First-principles data

full-Heusler MnFe2Si
functional: PBEsol+DMFT
max. long-lived d moment (PM state): 2.663 Bohr magnetons
instantaneous d-shell moment (maximum over sites): 3.010 Bohr magnetons

CoCu4Al2 [R-3m]
functional: PBEsol+DMFT
max. long-lived d moment (PM state): 0.305 Bohr magnetons
instantaneous d-shell moment (maximum over sites): 1.389 Bohr magnetons

WNi2 [Immm]
functional: PBEsol+DMFT
max. long-lived d moment (PM state): 0.054 Bohr magnetons
instantaneous d-shell moment (maximum over sites): 1.046 Bohr magnetons
quasiparticle mass enhancement: 1.206

(100)-oriented SrRhBi surface [P21/m], 10.9 Å film
functional: PBEsol+DMFT
max. long-lived d moment (PM state): 0.050 Bohr magnetons
instantaneous d-shell moment (maximum over sites): 1.097 Bohr magnetons
quasiparticle mass enhancement: 1.089

Mn3SnGe2 [P6/mmm], In substituting for Ge, 1 in 12
functional: PBEsol+DMFT
max. long-lived d moment (PM state): 2.162 Bohr magnetons
instantaneous d-shell moment (maximum over sites): 2.747 Bohr magnetons

(11-20)-oriented Cu2FeAlO4 surface [P-3m1], 4.2 Å film
functional: PBEsol+DMFT
max. long-lived d moment (PM state): 4.737 Bohr magnetons
instantaneous d-shell moment (maximum over sites): 4.761 Bohr magnetons

VCo7 [Fm-3m], Ta substituting for vanadium, 1 in 4
functional: PBEsol+DMFT
max. long-lived d moment (PM state): 0.719 Bohr magnetons
instantaneous d-shell moment (maximum over sites): 1.882 Bohr magnetons

Mn4AuC2As [P-6m2]
functional: PBEsol+DMFT
max. long-lived d moment (PM state): 2.464 Bohr magnetons
instantaneous d-shell moment (maximum over sites): 2.919 Bohr magnetons